DFT results

According to optB88-vdW, Ti5Fe4Au [No. 123] has a volume of 13.7 Å³ per atom.